DFT results

According to r2SCAN+rVV10, KSrNpBr6 in P-31c, trigonal has a volume per atom of 38.1 Å3/atom.
At the r2SCAN+rVV10 level, Cd2PbAs2 in P-3m1, trigonal shows an ε_2 at 0.5 eV excluding the intraband (Drude) term of 0.91, an ε_2 at 0.75 eV excluding the intraband (Drude) term of 4.9, an ε_2 at 1 eV excluding the intraband (Drude) term of 8.9, an ε_2 at 1.25 eV excluding the intraband (Drude) term of 19, an ε_2 at 1.5 eV excluding the intraband (Drude) term of 37 and an ε_2 at 2 eV excluding the intraband (Drude) term of 23.